O_i near the a-HfO₂/a-InGa₃Zn₂O₈ interface, 2.5 Å into the amorphous HfO2 from interface 1, bonded to 2 Hf + 1 O at charge +2, bonded to 3 Hf + 1 Zn at charge -2 | hybrid DFT (HSE06) (remark: one site in one model; the defect moves or rebonds away from this site; its depth differs with its charge; this method missed its lab check) | +2/0 trap level above the valence band edge of amorphous InGa₃Zn₂O₈: 1.28 eV | (+2/0) charge transition level below the CBM of amorphous InGa₃Zn₂O₈: 1.58 eV | +2/0 trap level above the valence band edge of amorphous HfO₂: 0.74 eV | (+2/0) charge transition level below the CBM of amorphous HfO₂: 4.81 eV
nitrogen substituting for oxygen near the interface of amorphous Al₂O₃ on amorphous InGa₃Zn₂O₈, 0.2 Å into the amorphous InGa3Zn2O8 from interface 1 | TASK (remark: one site in one model; a metastable level in HSE06; includes a wider rearrangement of the stack; the same calculation in HSE06 missed its lab check) | +2/+1 trap level above the valence band edge of amorphous InGa₃Zn₂O₈: 1.41 eV